r²SCAN+rVV10 predicts that AsHf$_{4}$Te$_{5}$ (C2/m) has a Hf 5d projected DOS at the Fermi level (states/eV per Hf atom) of 0.55, an As 4s projected DOS at the Fermi level (states/eV per As atom) of 0.005, an As 4p projected DOS at the Fermi level (states/eV per As atom) of 0.032, a Te 5s projected DOS at the Fermi level (states/eV per Te atom) of 0.004 and a Te 5p projected DOS at the Fermi level (states/eV per Te atom) of 0.12.
r²SCAN+rVV10 predicts that Bi$_{2}$CaSe$_{4}$ (R$\bar{3}$m) has a valence-band separation E$_{v1}$ − E$_{v2}$ of 0.69 eV.
r²SCAN+U gives CaMoO$_{3}$ (P2$_{1}$/c) an average Ca Bader charge of 1.60 e, an average Mo Bader charge of 2.33 e and an average O Bader charge of -1.31 e.
r2SCAN gives Bi$_{2}$CaO$_{9}$Sr$_{3}$ (P$\bar{1}$) a valence-band separation E$_{v1}$ − E$_{v2}$ of 0.01 eV.
r²SCAN shifted to the HSE06 gap + spin-orbit coupling predicts that AsCs$_{2}$F$_{6}$Tl (Fm$\bar{3}$m) has a lowest photon energy with direct absorption coefficient α$_{dir}$ ≥ 10 μm⁻¹ of 4.04 eV, a linear absorption coefficient (direct transitions, 589 nm) of 0.00 per μm and a theoretical maximum power conversion efficiency of a 0.5 μm thick solar cell from direct absorption of 4.8 %.
r²SCAN+rVV10 predicts that C$_{13}$H$_{9}$I$_{4}$N (P$\bar{1}$) has an E$_{form}$ of 0.0 eV/atom.
r²SCAN+rVV10 predicts that C$_{5}$H$_{6}$BrNO$_{4}$S (P2$_{1}$/c) has a calculated minimum direct band gap of 3.17 eV.
r2SCAN predicts that Al$_{2}$BiO$_{8}$Sb (Cmmm) has an Al quadrupolar coupling constant C$_{Q}$ (absolute value) of 4.08 MHz, a highest zero-field quadrupole resonance frequency of the Al nuclei of 1.15 MHz, a principal EFG component V$_{zz}$ at the Sb site of -8.46 ×10²¹ V/m², a η of the EFG at Sb of 0.50, a Sb quadrupolar coupling constant C$_{Q}$ (absolute value) of 111 MHz and a highest zero-field quadrupole resonance frequency of the Sb nuclei of 31.9 MHz.
r2SCAN gives Au$_{4}$RhSc$_{5}$ (P4/mmm) an E$_{form}$ of -0.9 eV/atom.
r2SCAN gives MgNaO$_{7}$P$_{2}$Rb (Pna2$_{1}$) a shortest P–O distance of 1.50 Å, a shortest Mg–O distance of 1.95 Å, a shortest Na–O distance of 2.26 Å and a shortest Rb–O distance of 2.90 Å.
r²SCAN+U+rVV10 gives CoMn2O6 (C2/m) an average Co Bader charge of 1.68 e, an average Mn Bader charge of 2.00 e and an average O Bader charge of -0.95 e.
r²SCAN+rVV10 gives CsLaSe$_{3}$Sn (P2$_{1}$/m) a cesium 5p occupation number per atom of 6.0, a normalized first moment of the occupied Cs 5p projected density of states about the VBM of -8.56 eV, a lanthanum 5d occupation number per atom of 1.8, a lanthanum 4f occupation number per atom of 0.2, a normalized first moment of the occupied La 4f projected density of states about the VBM of -1.30 eV and a tin 5s occupation number per atom of 1.7.